Calculated properties

## TiSSe (P3m1, no. 156)
MS2 results
calculated band-gap energy: 0.00 eV

## Sn₃GeSi₂N₈ (Pm, no. 6)
PET-OMat-S (machine-learned potential) results
formation energy per atom: -0.17 eV/atom

## Sn₂GeSi (P3m1, no. 156)
SevenNet-l3i5 (machine-learned potential) results
formation energy per atom: 0.13 eV/atom

## Cr₃CoS₄Br₄ (Amm2, no. 38), sheet, 1-layer-thick film
rev-vdW-DF2 results
remark: doubtful
electron work function: 5.99 eV

## Ni3Sn-type Mg₃Cd, neutral C interstitial (Cᵢ), simulation box of 24 atoms
GGA-PBE results
remark: doubtful
density of states N(E) averaged over approximately E_F ± 0.4 eV: 0.392 states/eV per atom

## brookite TiO₂, (010)-oriented surface, 4.6 Å thin film
WC results
conduction band minimum below the vacuum level: 4.87 eV
experimental value: TiO2 (rutile, P42/mnm): electron affinity = 4 eV

## FeNi₂ (P2/m, no. 10)
GGA-PBEsol results
density of states N(E) averaged over approximately E_F ± 0.2 eV: 0.904 states/eV per atom
electron spin polarization in an energy window around E_F: -65.41 %
maximum local spin moment: 2.641 Bohr magnetons

## GaAlSb2 (P3m1), neutral Sb-on-Ga antisite (site 3 of 3), 36-atom cell
HSE06 hybrid DFT results
maximum local spin moment: 0.000 Bohr magnetons

## Zr₂N (P4₂/mnm, no. 136), (001)-oriented surface, 6.5 Å thin film
r2SCAN meta-GGA results
electron work function: 3.01 eV

## HfMoSi (Pnma), (100) surface, 13.8 Å film
GGA-PBE results
density of states N(E) averaged over approximately E_F ± 0.2 eV: 0.530 states/eV per atom

## BaSrTi2O6 (Fm-3m)
revPBE results
remark: doubtful: it includes the strain energy of another functional's geometry
enthalpy of mixing ΔH_mix from the I4/mcm end members SrTiO₃ and BaTiO₃: 6.074 meV atom⁻¹

## Ba₂SrHf₂TiO₉ (Cmmm, no. 65)
r2SCAN meta-GGA results
volume: 13.7 A^3/atom

## Mg₄ZnO₅ (R3̄m, no. 166), neutral Mg vacancy (V_Mg) (site 2 of 2), simulation box of 40 atoms
GGA-PBE results
mean radial displacement of the defect's first coordination shell (positive outward): 0.132 Å
largest host-atom relaxation distance: 0.164 Å

## WMo₃S₈ (Pmm2, no. 25), Sc on the Mo site (Sc_Mo) (site 2 of 3), substituted fraction x = 1/6
PBE+D3(BJ) results
remark: doubtful: the moment doesn't fit the electron count, so bands are partly filled on this k-mesh
total magnetic moment per cell: 1.157 Bohr magnetons
maximum local spin moment: 0.220 Bohr magnetons

## ScZnInO₄ (R3m, no. 160), (112̄0)-oriented surface, 5.1 Å thin film
GGA-PBE results
remark: doubtful: it includes the strain energy of another functional's geometry
surface energy σ: 1.19 J m-2

## Cu4OSe (P-43m), (110) surface, 9.9 Å film
MACE-MPA-0 (machine-learned potential) results
surface energy σ: 0.23 J m-2

## VTeSe, sheet
HSE06 hybrid DFT results
maximum local spin moment: 1.234 Bohr magnetons

## Ge₃CSi₄O₁₆ (C2, no. 5)
MACE-MPA-0 (machine-learned potential) results
B_0: 28 GPa

## FeB-type TiSi, (001)-oriented surface, 5.0 Å thin film
GGA-PBEsol results
remark: doubtful: it includes the strain energy of another functional's geometry
surface energy σ: 2.63 J m-2

## chalcopyrite ZnGeAs₂ (I4̄2d, no. 122), Se on the As site (Se_As), +3% (001) epitaxial strain, dopant fraction 1/16
vdW-DF-cx results
remark: doubtful: it includes the strain energy of another functional's geometry
ΔE_sub: 0.11 eV

## MgCdSSe (P3m1, no. 156), (112̄0)-oriented surface, 4.2 Å thin film
PBE+D3(BJ) results
surface energy σ: 0.55 J m-2

## zinc-blende MgSe (F4̄3m, no. 216), (110)-oriented surface, 4.2 Å thin film
GGA-PBE results
surface energy σ: 0.37 J m-2

## IrNiGe₂ (P2₁/m, no. 11), (010)-oriented surface, 5.4 Å thin film
GGA-PBE results
remark: doubtful: it includes the strain energy of another functional's geometry
surface energy σ: 1.48 J m-2

## Ru₅Ir (R32, no. 155)
DFT-LDA results
density of states N(E) averaged over approximately E_F ± 0.4 eV: 0.833 states/eV per atom